Calculated properties

| Crystal | Case | Method | Remark | Result |
|---|---|---|---|---|
| excess boron atom in a-Ti35Si22N43 | in one cell, at the most stable site, with nearby atoms N 1.48, Si 2.05, Si 2.14, Ti 2.26, Ti 2.33, Ti 2.52, Ti 2.88 Å away, without zero-point energy | DFT (r2SCAN) | not checked against measurements; a learned potential made the glass | solution energy at the most stable site (per atom, from α-rhombohedral B) 0.01 eV |
| excess argon atom in a-Ti35Al15N50 | in one cell, at the most stable site, with nearby atoms Ti 2.57, Ti 2.58, Ti 2.58, N 2.69, Al 2.71, N 2.72, N 2.83, N 2.83, N 2.85, Ti 3.01, Ti 3.06, Ti 3.16 Å away, without zero-point energy | RPBE on rescaled r²SCAN geometries | not checked against measurements; a most stable site has a host atom moved to another place, and a lower one may have been missed; a learned potential made the glass | solution energy at the most stable site (per atom, from Ar gas) 3.84 eV |
| excess carbon atom in a-W4N | in one cell, at the most stable site, with nearby atoms W 2.14, W 2.14, W 2.17, W 2.26, W 2.29, W 2.42, W 2.43 Å away, without zero-point energy | DFT (r2SCAN) | not checked against measurements; a learned potential made the glass | solution energy at the most stable site (per atom, from diamond) -1.09 eV |
| excess fluorine atom in a-W2C | in one cell, at the most stable site, with nearby atoms W 2.21, W 2.25, W 2.39, C 2.50, W 2.62, W 2.79 Å away, without zero-point energy | DFT (r2SCAN) | not checked against measurements; a most stable site has a host atom moved to another place, and a lower one may have been missed; a learned potential made the glass | solution energy at the most stable site (per atom, from F2 gas) -1.85 eV |
| excess hydrogen atom in a-Ru70Ta30 | in one cell, at the most stable site, with nearby atoms Ru 1.79, Ru 1.88, Ta 2.11, Ta 2.24 Å away, without zero-point energy | PBEsol on rescaled r²SCAN geometries | the same calculation in r2SCAN missed its lab check on diffusion barriers; a learned potential made the glass | solution energy at the most stable site (per atom, from H2 gas) -0.27 eV |
| excess oxygen atom in a-Cu50Zr50 | one periodic cell, energetically preferred site, d(Zr) = 2.19, 2.23, 2.27, 2.30, 2.41, 2.46 Å, ZPE-uncorrected | RPBE on rescaled r²SCAN geometries | not checked against measurements; a learned potential made the glass | solution energy at the most stable site (per atom, from triplet O2 gas) -4.95 eV |
| excess chlorine atom in a-Mo2C | one cell, deepest site, nearby atoms: Mo (2.35, 2.40, 2.42, 2.47, 2.52 Å), ZPE omitted | DFT (r2SCAN) | not checked against measurements; a site's energy may be too low, if the glass itself settled; a most stable site has a host atom moved to another place, and a lower one may have been missed; a learned potential made the glass | solution energy at the most stable site (per atom, from Cl2 gas) 0.39 eV |
| excess nitrogen atom in a-Ti35Al15N50 | in one cell, at the most stable site, with nearby atoms Al 1.88, Ti 2.05, Ti 2.08, Ti 2.09, Ti 2.09 Å away, without zero-point energy | DFT (r2SCAN) | not checked against measurements; a learned potential made the glass | solution energy at the most stable site (per atom, from N2 gas) -1.98 eV |
| an extra Br atom in amorphous TaN | in one cell, at the most stable site, with nearby atoms Ta 2.67, Ta 2.70, N 2.74, Ta 2.88, Ta 2.88, N 2.94, Ta 3.02 Å away, without zero-point energy | DFT (r2SCAN) | not checked against measurements; a cell of the glass isn't fully settled; a most stable site has a host atom moved to another place, and a lower one may have been missed; a learned potential made the glass | solution energy at the most stable site (per atom, from Br2 gas) 1.03 eV |
| excess hydrogen atom in a-Ta50C25N25 | single-cell value, strongest binding site, Ta neighbor distances 1.90/2.05/2.15 Å, w/o ZPE | PBEsol on rescaled r²SCAN geometries | not checked against measurements; a cell of the glass isn't fully settled; a learned potential made the glass | solution energy at the most stable site (per atom, from H2 gas) -0.67 eV |
| excess carbon atom in a-Ta50C25N25 | one cell, deepest site, nearby atoms: Ta (2.07, 2.28, 2.31, 2.35, 2.44 Å), ZPE omitted | DFT (r2SCAN) | not checked against measurements; a most stable site has a host atom moved to another place, and a lower one may have been missed; a learned potential made the glass | solution energy at the most stable site (per atom, from diamond) -0.28 eV |
| an extra He atom in amorphous Ti37Al27C36 | in one cell, at the most stable site, with nearby atoms Ti 1.99, C 2.57, C 2.63 Å away, without zero-point energy | DFT (r2SCAN) | not checked against measurements; a site's energy may be too low, if the glass itself settled; a cell of the glass isn't fully settled; a most stable site has a host atom moved to another place, and a lower one may have been missed; a learned potential made the glass | solution energy at the most stable site (per atom, from He gas) 1.34 eV |
| excess sulfur atom in a-TiSi | averaged over cells, excluding ZPE | PBEsol on rescaled r²SCAN geometries | not checked against measurements; a site's energy may be too low, if the glass itself settled; a most stable site has a host atom moved to another place, and a lower one may have been missed; a learned potential made the glass | solution energy at the most stable site (per atom, from triplet S2 gas) -2.62 eV |
| excess boron atom in a-TiN | in one cell, at the most stable site, with nearby atoms N 1.48, Ti 2.23, Ti 2.43, Ti 2.44, Ti 2.48, Ti 2.58, Ti 2.63, Ti 2.67, Ti 2.83 Å away, without zero-point energy | RPBE on rescaled r²SCAN geometries | not checked against measurements; a learned potential made the glass | solution energy at the most stable site (per atom, from α-rhombohedral B) -0.22 eV |
| an extra Cl atom in amorphous W64B20N16 | mean over cells, without zero-point energy | RPBE on rescaled r²SCAN geometries | not checked against measurements; a most stable site has a host atom moved to another place, and a lower one may have been missed; a learned potential made the glass | solution energy at the most stable site (per atom, from Cl2 gas) 1.23 eV |
| excess boron atom in a-Ta36Si14N50 | in one cell, at the most stable site, with nearby atoms N 1.44, N 1.52, N 1.53, Si 2.19, Ta 2.58, Ta 2.71, Ta 2.95 Å away, without zero-point energy | RPBE on rescaled r²SCAN geometries | not checked against measurements; a learned potential made the glass | solution energy at the most stable site (per atom, from α-rhombohedral B) -0.52 eV |